DFT results

We ran DFT (r2SCAN) on BaAgZnO3 (space group C2/m) and found that its average volume per atom is 15.0 A^3/atom.